Relaxed structures from a DFT study of these cases:
- cleavage on the (110) plane of CuZn (Pm-3m)
- the (110) surface of CuZn (Pm-3m); cut between atomic planes 2.06 Å apart, with Cu and Zn outermost on both sides

They can include metastable forms, forms that only their symmetry keeps from distorting, and reference structures, such as a clean host or a free molecule. Many lattices were held, and may come from another functional. Learned potentials proposed many of the starting structures, and made any amorphous part.

A slab (8 Cu and 8 Zn atoms), relaxed in r2SCAN with the first 4 atoms held:
16
Lattice="2.9192 0 0 0 4.1283 0 0 0 26.9" pbc="T T F"
Zn 1.46 0 12.442
Cu 0 2.064 12.442
Cu 0 0 14.507
Zn 1.46 2.064 14.507
Zn 1.448 2.098 6.134
Cu 2.908 0.034 6.321
Zn 1.45 0.019 8.34
Cu 2.91 2.083 8.27
Zn 1.454 2.064 10.359
Cu 2.914 4.127 10.392
Cu 0.004 2.048 16.551
Zn 1.464 4.109 16.595
Zn 1.467 2.017 18.602
Cu 0.007 4.079 18.69
Cu 0.008 2.038 20.621
Zn 1.468 4.101 20.823
